Simulation summary

- Mn2TlS2 (I4/mmm): rev-vdW-DF2 net magnetic moment μ 0.31 μB per atom
- SnCd2ZnO4 (P3m1): MACE-MPA-0 (machine-learned potential) ΔEf -1.19 eV atom⁻¹
- CaHfCu10 (P6/mmm): PET-OMat-S (machine-learned potential) lowest zone-center optical phonon frequency (negative if imaginary) 28.30 1/cm
- Cd3Zn2S3Se2 (Cm), ε_[001] = +0.75%, uniaxial: r2SCAN meta-GGA electron effective mass 0.14 m₀
- NbPtS4, 2D sheet, biaxial in-plane strain ε = +1.2%: DFT (PBE) calculated electronic band gap 0.00 eV
- B4N3As (Pmm2): DFT (PBEsol) longest center-to-vertex distance in the B coordination polyhedron 1.678 Å
- Pt3TeO6 (R3): DFT (PBEsol) D_calc 10.34 g/cm^3, mean nearest-neighbour (NN) spacing 2.026 Å, unit-cell edge length a 5.094 Å, c lattice constant 17.34 Å, average Pt-site bond length (6 nearest neighbors) 2.199 Å
- Ba3PbO (Pm-3m), constrained to the Sr3PbO lattice: DFT-LDA Poisson's ratio from the Hill-averaged bulk and shear moduli 0.302, longitudinal sound speed in the polycrystalline material 4.092 km/s, S-wave velocity of the polycrystalline material 2.180 km/s, elastic Debye temperature θD 244.9 K
- Zr2Co2PSb (R3m), external pressure of 1.5 GPa: GW (G0W0@PBE) calculated lowest direct band-gap energy E_dir 1.367 eV
- HfZr2O6 (C2), ε_[100] = +2.4%, uniaxial: r2SCAN+rVV10 (remark: doubtful) orientationally averaged effective hole mass (harmonic average) 2.174 m₀
- Ga2Al3As4Sb (R3m), +3.6% (10-10) biaxial strain: GFN1-xTB (tight binding) strain energy 18.60 meV/atom, average in-plane stress (σxx + σyy)/2 (tensile > 0) 3.461 GPa
- Mn4Bi3As (P-6m2): DFT (PBE) net magnetic moment μ 1.71 μB per atom
- Ge2SbGaTe5 (P3m1), +3% (0001) biaxial strain: rev-vdW-DF2 (0001) out-of-plane strain -3.811 %
- NaBa4Bi3O (I4/mcm), ε_[001] = +3%, uniaxial: DFT (PBEsol) calculated lowest direct band-gap energy E_dir 0.563 eV
- Nb2CAs MAX phase (P63/mmc): MACE-MPA-0 (machine-learned potential) (remark: without LO-TO splitting) highest phonon wavenumber at q = 0 (without LO–TO splitting) 506 1/cm
- CuCNSe (R3m): r2SCAN meta-GGA electron effective mass 0.58 m₀
- WMoS2Se2, 2D sheet, +3.2% uniaxial strain along the shortest lattice vector, other dimensions fixed: DFT (PBE) (remark: without LO-TO splitting) highest phonon wavenumber at q = 0 (without LO–TO splitting) 393 1/cm
- ordered MoSe0.5Te1.5 (P3m1), +1.5% biaxial strain in (0001), no Poisson relaxation: CHGNet 0.3.0+D3(BJ) (machine-learned potential) strain energy 5.944 meV/atom, average in-plane stress (σxx + σyy)/2 (tensile > 0) 2.419 GPa
- ordered Ge0.5Si0.5O2 (Pc): DFT (PBEsol) minimum distance from O to its nearest neighbors 1.619 Å, longest center-to-vertex distance in the O coordination polyhedron 1.756 Å
- HfSi3N4 (P4/mmm): SevenNet-l3i5 (machine-learned potential) (remark: doubtful: it relaxed to a cell whose proportions differ from the given one's by over 8%) lowest zone-center optical phonon frequency (negative if imaginary) -428.6 1/cm
- RuCoNi2 (P-6m2): PET-OMat-S (machine-learned potential) ΔEf 0.12 eV atom⁻¹
- AgBr (Cmcm): DFT (PBE) orientationally averaged effective hole mass (harmonic average) 0.768 m₀ [measured: AgBr (Fm-3m): hole mass 1.71 m_e (single crystal, polaron mass; one of two values from band anisotropy, cyclotron resonance)]
- AuCr2GaO4 (C2/m), -1% (001) biaxial strain: SevenNet-0 (machine-learned potential) (remark: not the ground state) strain energy 1.796 meV/atom, average in-plane stress (σxx + σyy)/2 (tensile > 0) -2.429 GPa
- Bi2Te3-type indium(III) telluride: DFT-LDA density of states within about 0.2 eV of the Fermi energy 0.293 states/eV per atom